First-principles data

* TiGe3O8 [Pmmm, no. 47], Ge-site Al (site 2 of 3), 1 in 9: DFT-PBEsol substitutional energy -1.83 eV